First-principles data

Calculations on Fm-3m Ag(100) on Fm-3m Rh(100) with r2SCAN+rVV10 yield a work of separation of 2.89 J m⁻², a minimum distance across the interface d_min of 2.60 Å and a Φ(Ag) − Φ(Rh) of -0.869 eV.
Calculations on P213 CoSi(100) on Fm-3m LaP(100) with r2SCAN+rVV10 (remark: this method failed a lab check: work of separation) yield a work of separation of 2.56 J m⁻².
Calculations on Cmc21 Rb2Se3(110) on R-3m AgScO2(01-12) with r2SCAN+rVV10 yield a work of separation of 0.492 J m⁻², a minimum distance across the interface d_min of 2.72 Å and a dipole-induced potential shift at the interface of -0.826 eV.
With r2SCAN+rVV10, we obtain for Pmn21 Cu3AsS4(010) on R-3m GaGeTe(0001) a work of separation of 0.277 J m⁻², a minimum distance across the interface d_min of 3.50 Å and a dipole-induced potential shift at the interface of 0.141 eV.
Calculations on P-31m InSiTe3(0001) on P-3m1 CaZn2P2(0001) with r2SCAN+rVV10 yield a work of separation of 0.500 J m⁻², a minimum distance across the interface d_min of 2.88 Å and a dipole-induced potential shift at the interface of -0.148 eV.
Calculations on Im-3m Li(100) on Pm-3m SrMg(100) with r2SCAN+rVV10 yield a work of separation of 1.11 J m⁻², a minimum distance across the interface d_min of 2.79 Å and a Φ(Li) − Φ(SrMg) of -0.259 eV.
With r2SCAN+rVV10, we obtain for Fm-3m SnF3(100) on P-43m Cu3TaTe4(100) a work of separation of 0.391 J m⁻², a minimum distance across the interface d_min of 2.10 Å and a dipole-induced potential shift at the interface of 0.309 eV.
With r2SCAN+rVV10, we obtain for the interface between CuPd(110) and N-terminated tungsten carbide-type TaN(10−12) a work of separation of 2.10 J m⁻², an interfacial work of adhesion (bounded above by 2γ of the metal) of 2.10 J m⁻², a Young contact angle θ_Y of 85.6 degrees and a vertical distance across the interface of 1.71 Å.